DFT results

With r²SCAN+rVV10, we obtain for Y$_{5}$Ge$_{2}$Sb$_{2}$ (No. 64) (remark: metallic, and in good metals electrons carry most of the heat) a Pugh's ductility index (B/G) of 1.79, a longitudinal sound velocity v$_{L}$ of 4.52 km/s, a shear wave velocity of 2.56 km/s, an average sound speed v$_{avg}$ of 2.84 km/s, a Θ$_{D}$ of 285 K and a κ$_{L}$,min of 0.61 W m-1 K-1. Calculations on ordered Hf$_{0.5}$Zr$_{1.5}$Ga (No. 42) with r²SCAN yield a C11 of 190 GPa, a C12 of 90.2 GPa, a C13 of 81.6 GPa, a C22 of 174 GPa, a C23 of 68.5 GPa and a C33 of 197 GPa.